Simulation summary

| Formula | Method | Remark | Electron barrier [eV] | Hole barrier [eV] |
|---|---|---|---|---|
| MoPt2Si3/Ge(111) interface | r²SCAN with HSE06 band edges | this method failed its lab check | 0.65 | 0.00 |